Calculated properties

cubic B4SbAs3 (space group P-43m) / PBEsol / computed band gap 0.91 eV
orthorhombic Ni2InSb (space group Pmn21), (100) surface, 5.7-Å-thick slab / PBE / mean distance to the nearest neighbour 2.527 Å / distance between the film's outermost nuclei 4.114 Å / shortest distance between two atoms 2.471 Å